Computed values

## Sr₂NiO₄ (No. 62), (011) face
r²SCAN results
remark: perhaps lowered by a distortion
surface energy: 0.8 J/m²

## Ti4TaGe3 (I4/mcm), (001) surface
r²SCAN results
surface energy: 1.9 J/m²

## Li₁₁RhMo₆O₂₄ (No. 1), (101) face
r²SCAN results
remark: perhaps lowered by a distortion
surface energy: 0.4 J/m²

## TiO(NO3)2 (P31), (01-11) surface
r2SCAN+U+rVV10 results
remark: perhaps lowered by a distortion
surface energy: 0.5 J/m²

## monoclinic Ba₂BiSbO₆, (11-2) face
r²SCAN results
surface energy: 0.7 J/m²

## NiAlO2 (R-3m), (01-12) surface, no spin
LDA results
surface energy: 1.3 J/m²

## MgZrRh₂ (No. 194), (21-30) face
r²SCAN results
surface energy: 1.6 J/m²

## CsPt₄Si₄ (No. 87), (130) face
r²SCAN results
surface energy: 0.8 J/m²

## Sr₃ONF (No. 44), (010) face
r²SCAN results
surface energy: 0.5 J/m²

## fluorite-type CuAl2 (Fm-3m), (311) surface
r²SCAN results
surface energy: 1.6 J/m²

## cubic perovskite RbPaO₃, (110) face
r²SCAN results
surface energy: 1.0 J/m²

## Zr2Ge (I4/mcm), (001) surface
r²SCAN results
surface energy: 2.0 J/m²

## Ca2Pd7ZnP3 (I-4m2), (101) surface
r²SCAN results
surface energy: 1.3 J/m²

## LiGdAg₃Ir₃(SO₄)₈ (No. 2), (001) face
r²SCAN results
remark: may be polar
surface energy: 0.7 J/m²

## CuInZrSe₃ (No. 63), (010) face
r2SCAN+rVV10 results
surface energy: 0.3 J/m²

## CaYPt (Pnma), (101) surface
r²SCAN results
surface energy: 0.8 J/m²

## CsNi₂₀N₄ (No. 65), (010) face
RPBE results
surface energy: 0.5 J/m²

## KLaO(CO₃) (No. 187), (0001) face
PBEsol results
surface energy: 0.7 J/m²

## Cs₂Cu₃Au₃S₄ (No. 164), (10-11) face
r2SCAN+rVV10 results
remark: may be polar
surface energy: 0.5 J/m²

## Cd₂₁NiSe₂₂ (No. 2), (110) face, no spin
r²SCAN results
remark: perhaps lowered by a distortion
surface energy: 0.5 J/m²

## ReSiB (No. 107), (001) face
r²SCAN results
surface energy: 2.9 J/m²

## Cd₃Sb₂O₆ (No. 55), (121) face
r²SCAN results
remark: perhaps lowered by a distortion
surface energy: 0.5 J/m²

## GeS₂ (No. 122), (100) face
r²SCAN results
surface energy: 0.2 J/m²

## Mg₂Ni₃Pt (No. 63), (110) face
r²SCAN results
surface energy: 1.6 J/m²